DFT results

CN|Si3|H at +1% strain with 6×10¹² electrons per cm² by VASP (PBE, rigid bands) → Stark shift of the gap 3 meV, gate voltage -2.84 V, capacitance-equivalent thickness 1.86 nm
H|Si1Ge3|Br at +1% strain with 12.5×10¹² holes per cm² by VASP (PBE, rigid bands) → Stark shift of the gap -114 meV
H|Si4|CH3 at +1% strain with 24.5×10¹² holes per cm² by Quantum ESPRESSO (PBE, charged gate) → Stark shift of the gap -46 meV
Cl|Si1Ge4Si1|H at +2% strain with 10.5×10¹² holes per cm² by VASP (PBE, rigid bands) → Stark shift of the gap -62 meV, gate voltage -1.57 V, capacitance-equivalent thickness 1.74 nm
H|Ge1Si1|Br at −1% strain with 12.5×10¹² electrons per cm² by DFT-r2SCAN → Stark shift of the gap 35 meV, capacitance-equivalent thickness 1.70 nm
H|Si5|Br at +0.5% strain with 20×10¹² electrons per cm² by DFT-r2SCAN → Stark shift of the gap -139 meV, capacitance-equivalent thickness 1.74 nm
H|Ge1Si1|NC at −1.5% strain with 6×10¹² holes per cm² by our DFT code (LDA, rigid bands) → Stark shift of the gap 12 meV
CN|Si1Ge2Si1|CH3 at +1.9% strain with 21×10¹² electrons per cm² by our DFT code (LDA, rigid bands) → Stark shift of the gap -16 meV, gate voltage -1.86 V, capacitance-equivalent thickness 1.97 nm
CN|Ge1Si2|H at +1.5% strain with 6×10¹² holes per cm² by our DFT code (LDA, rigid bands) → Stark shift of the gap 83 meV
H|Si5|H with 12.5×10¹² holes per cm² by VASP (PBE, rigid bands) → Stark shift of the gap -50 meV, gate voltage -1.15 V, capacitance-equivalent thickness 1.85 nm
H|Ge1Si2|H at −1% strain with 20×10¹² holes per cm² by our DFT code (LDA, rigid bands) → Stark shift of the gap 75 meV, capacitance-equivalent thickness 1.71 nm
H|Si5|H at +2.1% strain with 25×10¹² holes per cm² by DFT-r2SCAN → Stark shift of the gap -59 meV